Calculated properties

W(CO)6 on α-cristobalite SiO2(101) with 4.9 single silanols per nm² (coverage 0.61 per nm², intact) was studied in r2SCAN+rVV10 (remark: this method missed its lab check), where its adsorption energy, defined as E(adsorbate/surface) − E(surface) − E(free adsorbate) equals -0.57 eV. Within ωB97M-V//r2SCAN+rVV10, SiMe2Cl2 adsorbed on Si(100)-(2×1), with one OH and one H on each dimer, and every OH on the same side of the row (coverage 0.85 per nm², intact) (remark: not checked against measurements) is found to have an adsorption energy, defined as E(adsorbate/surface) − E(surface) − E(free adsorbate) of -0.48 eV.